formula; space group; functional; remark; ΔH_mix relative to Cd₃ZnO₄ (Cmmm) and Mg₃ZnO₄ (Cmmm) [meV atom⁻¹]
MgCd₂ZnO₄; Cmmm; PBEsol+U; doubtful: it includes the strain energy of another functional's geometry; 87.89